First-principles data

* NiAs-type PtBi (space group P63/mmc), r2SCAN structure: PBEsol ballistic conductance per area (across the (0001) plane) 0.695 ×10¹⁵ S/m², ballistic conductance per area (across the (10-10) plane) 0.805 ×10¹⁵ S/m², ballistic conductance per area (across the (11-20) plane) 0.820 ×10¹⁵ S/m², ballistic conductance per area (across the (10-11) plane) 0.765 ×10¹⁵ S/m²
* Cu<sub>7</sub>Cd<sub>4</sub>As (space group #58), structure optimized with r2SCAN, axes chosen so that b > a > c: LAK ballistic conductance per area (across the (111) plane) 0.420 ×10¹⁵ S/m²